Simulation summary

## alpha-Al4SiC4
DFT-r2SCAN results
density: 3.03 g/cm³
energy above competing phases: 51 meV/atom
cohesive energy: 5.69 eV/atom
measured: density = 3.03 g/cm³ (hexagonal)

## Zn4In2O7 (space group No. 194)
DFT-r2SCAN results
bulk modulus: 151 GPa